According to r2SCAN, Ir6TaW (P4/mmm) has an electronic density of states near the Fermi level (within about 0.4 eV) of 0.432 states/eV per atom.

According to HSE06, SrPdAs (Cmcm) has a cell volume per atom of 23.8 A^3/atom.

According to LDA, the (11-20) surface of MgCdZn2Te4 (R3m) (4.4 Å film) has an E_vac − E_CBM of 3.11 eV.

At the PBEsol level, Ag3Mg3Zn2 (P-1) shows a lattice parameter a of 3.543 Å, a b-axis lattice constant of 4.343 Å and a c of 9.170 Å.

At the HSE06 level, AuCuPtTi (I-4m2) shows a Fermi velocity averaged over the Fermi surface of 2.750 10⁵ m/s.

At the HSE06+D3 level, ordered ZrBr1.5Cl0.5I2 (P1) shows a mean Cl NN distance of 2.323 Å.

At the HSE03 level, Sb substituting for Ir in Ba2Ir3O9 (I23) (1 in 6) shows an electronic density of states near the Fermi level (within about 0.4 eV) of 0.243 states/eV per atom.

At the HSE12 level, AlGaS4Sr (I222) (remark: doubtful) shows a conduction-band effective mass of 0.44 m_0.